First-principles data

The (101) surface of ReBe16Sn15As32 (space group P-4) was studied in r2SCAN, where its surface energy equals 0.85 J/m2.